First-principles data

At the ωB97X-D3(BJ) level, gaseous ZrCl3(NSi2H6) (name: trichloro(disilylamido)zirconium) shows a largest ∠Cl–Zr–N of 112 deg.